* GaAgTeS (I212121, no. 24): r²SCAN+rVV10 E_form -0.43 eV per atom
* rubidium strontium chloride (Rb2SrCl4) (I-42d, no. 122): r²SCAN E_form -2.48 eV per atom
* Li3CaAlTe2Se2 (Pnma): r²SCAN+rVV10 E_form -1.33 eV per atom
* MoAs (I41md): r²SCAN E_form -0.23 eV per atom
* sodium indium oxide (NaInO2) (R-3m, no. 166): r²SCAN E_form -1.88 eV per atom
* lead zirconium fluoride (PbZrF6) (Cmme, no. 67): r²SCAN E_form -3.54 eV per atom
* silver copper zinc bromide (AgCuZnBr4) (Pc, no. 7): GGA-PBEsol E_form -0.51 eV per atom
* CaRaSbH (P4/nmm, no. 129): r²SCAN+rVV10 E_form -1.00 eV per atom
* KLi2(OH)3 (P21/m): r²SCAN+rVV10 E_form -1.63 eV per atom
* strontium copper silicide (SrCu2Si) (P63/mmc, no. 194): r²SCAN+rVV10 E_form -0.31 eV per atom
* yttrium palladium silicide (YPdSi3) (I4mm, no. 107): r²SCAN E_form -0.61 eV per atom
* barium uranium oxide (BaUO4) (R-3m, no. 166): r²SCAN+rVV10 E_form -3.42 eV per atom; vs experiment: BaUO4 (Pbcm): formation enthalpy = -1993.8 kJ/mol (298.15 K, solution calorimetry)
* copper zinc hafnium telluride (Cu2ZnHfTe4) (P-42m, no. 111): r²SCAN+D4 E_form -0.33 eV per atom
* AlHO (P213, no. 198): r²SCAN E_form -1.74 eV per atom
* K2BaSnTe4 (I-42m): r²SCAN+rVV10 E_form -1.16 eV per atom
* thallium bismuth chloride (TlBi2Cl7) (P-1, no. 2): r²SCAN+rVV10 E_form -1.25 eV per atom